First-principles data

NiLa2Si3 (space group Pmm2, #25) | PBEsol+DMFT | largest lasting moment of a d shell in the paramagnet 0.057 μB | largest instantaneous moment of a d shell 0.982 μB | mass enhancement of the quasiparticles 1.069
cubic perovskite cesium cadmium chloride, +4.5% biaxial strain in the (001) plane, other dimensions held | DFT-PBEsol | energy relative to the unstrained cell 24.33 meV/atom | mean in-plane stress, positive in tension 2.874 GPa
ScLuAs2O8 (space group I-4m2, #119), +3% shear strain between [001] and [100] | TASK | calculated band gap 5.52 eV
SrZnTeO5 (space group C2/c) | EV93 | calculated band gap 2.29 eV
RhLa2CaBa (space group P4/mmm, #123) | DFT-r2SCAN | energy of formation -0.31 eV/atom
Hf2VPt (space group Fm-3m) | DFT-r2SCAN | calculated band gap 0.00 eV
VSi5C6 (space group P3m1, #156) | DFT-PBEsol | elastic constant C13 77.44 GPa | elastic constant C33 481.5 GPa | elastic constant C44 101.3 GPa | largest spin moment on one atom 0.439 μB | Poisson's ratio (Hill average) 0.229 | longitudinal speed of sound in a polycrystal 10.84 km/s
Sb2Se2Te (space group R3m, #160), +1.2% uniaxial strain along [1-100] | LC-ωPBE | calculated smallest direct gap 4.419 eV